With r2SCAN+rVV10, we obtain for the band of the bend of OH bonded to Si (mixed with the Si-O stretch of OH bonded to Si; motion of the slab's own bonds; one mode per cell) on Si0.5Ge0.5(100) with OH on the Si atom and H on the Ge atom of every dimer, alternating sides along the row (in-plane cell area of 1.2 nm²) (remark: one random arrangement of the alloy) a weight of the assigned motion in the band of 41 %.
With DFT-PBEsol, we obtain for the band of the Si-O stretch of O bonded to Hf and Si (mixed with the Hf-O stretch of O bonded to Hf and Si; motion of the slab's own bonds; one mode per cell) at the reacting site before the step O-H* + O-HfBr3* → (O)2HfBr2* + HBr (earlier: HfBr4 binds at O-H and loses Br as HBr) on amorphous SiO2 surface with 4.1 OH groups per nm² (in-plane cell area of 1.5 nm²) (remark: one small patch, and a learned potential made the glass) a mean internuclear distance r of the bonds taking part in the stretch of 1.600 angstrom.
Calculations on an O atom (neighbours In at 2.16 Å (which has 6 O), In at 2.16 Å (6 O), In at 2.23 Å (6 O), In at 2.24 Å (6 O)) in amorphous In-Ga-Zn oxide (In:Ga:Zn = 4:1:1) (defect-free, quenched sample 7, 1 eV broadening, energy scale calibrated to ZnO's measured peak) with r2SCAN with half a core hole (remark: such values missed their lab check; a learned potential made the glass) yield an O K-edge absorption onset at a cross section of 0.25 Mb of 531.59 eV, a centroid energy of the O K-edge absorption spectrum between 528 and 548 eV of 538.23 eV, an O K-edge XAS peak position (1st of 2 peaks) of 533.6 eV and an energy of the 2nd of 2 maxima in the oxygen K-edge X-ray absorption spectrum of 538.9 eV.
With DFT (LDA), we obtain for ZrO2 in the monoclinic P21/c phase, V substituting on 6.25% of cation sites and N on 3.12% of anion sites (fully relaxed, single Zr30V2O62N2 SQS) an average low-frequency dielectric constant at constant strain of 20.4, a minimum principal value of the static relative permittivity tensor at fixed strain of 17.3, a middle principal static relative permittivity at fixed strain of 21.8 and an ε_max^S (static, largest principal value) of 22.1.
With ωB97M-V/SMD//B3LYP-D4, we obtain for the second transition state in the aqueous cleavage of the Si-O bond of Si(OSi(OH)3)F2-OSi(OH)3 (a cluster model of SiO2) by water (helped by H3PO4) (3 further explicit waters, etchant at 1 mol/L, associative path; at this point: H transfer) a Wiberg bond order (WBO) of the silicon–oxygen bond to the leaving group of 0.59, an intrinsic atomic orbital (IAO) charge on the Si center of 1.99 e and an IAO charge q(O) of the leaving atom of -1.04 e.
With r2SCAN on HSE06 geometries, we obtain for a F-for-N substitution complexed with an In-for-Ga substitution in GaN (gallium nitride) (charge +1, spin 1/2, about Cs symmetry, nucleus: F with 3 Ga at 2.06 to 2.10 Å, part of the defect, 2.56 Å from the atom with the most spin) (remark: this charge is never the stable one) a Voronoi spin population of the atom of 0.134 electrons.
With optB88-vdW//rev-vdW-DF2, we obtain for the elementary step BF2* + * → BF* + F* on Rh(100) (remark: the same calculation in rev-vdW-DF2 missed its lab check) an activation barrier relative to the adsorbed reactant of 0.75 eV.
With rev-vdW-DF2, we obtain for the reaction CCH2CHCCCHCHC* → CCH2CHCC* + CHCHC* on Ir(100) a C–C separation in the transition state of the bond undergoing scission of 2.23 angstrom, a ν_imag of the transition state (magnitude, slab frozen) of 211 cm-1, a net charge on the adsorbate at the saddle point (Bader partitioning) of -0.97 e and a ZPE correction to the forward barrier of -0.09 eV.